Calculated properties

compound	symmetry	functional	lowest optical-branch frequency at the BZ center (negative for an imaginary mode) [cm-1]
yttrium titanium fluoride YTiF6	#225	PBEsol	35.82
Ti6NO	#163	SevenNet-l3i5 (machine-learned potential)	100.5
Pb4S2SeTe	#12	PET-OMat-S (machine-learned potential)	10.06
sodium thallium bromide Na3Tl2Br5	#12	PET-MAD-S 1.6 (machine-learned potential)	26.50
intermetallic CoPt5Cu4	#123	MACE-MPA-0 (machine-learned potential)	41.56
intermetallic Pt4Au5	#139	SevenNet-l3i5 (machine-learned potential)	42.01
lanthanum rhodium germanide LaRhGe	#109	PBEsol	26.22
tantalum titanium silicide TaTi2Si3	#10	PET-OMAD-S (machine-learned potential)	43.30
Ru3PtAl4	R-3m	PET-MAD-S 1.6 (machine-learned potential)	125.6
intermetallic Y3Cu4Zn2	#12	PBEsol	47.89
Ti6CoCu5	C2/m	PBEsol	-66.41
Fe7Ga3	C2/m	PET-OMat-S (machine-learned potential)	89.75
AuInBi	P3m1	MACE-MPA-0 (machine-learned potential)	23.60
intermetallic Hf4FeGa	#124	PBEsol	68.42
intermetallic Ru2RhPt	#99	PBEsol	115.9
LaRuSbO6	P312	PBEsol	120.4
Ba3Zn4Ge2	C2/m	PBEsol	51.79
intermetallic Ta5Mo2	#139	MACE-MPA-0 (machine-learned potential)	54.45
cesium beryllium chloride CsBeCl3	#12	PET-OMat-S (machine-learned potential)	33.27
intermetallic Fe3Pt2Ni	#12	EAM (force field)	64.82
VMo4GeSi2	#140	PBEsol	130.1
calcium ruthenium germanide CaRu4Ge6	#121	MACE-MPA-0 (machine-learned potential)	79.30
RaBiO2I	#63	r2SCAN	53.33
intermetallic FePt5	#189	SevenNet-0 (machine-learned potential)	54.44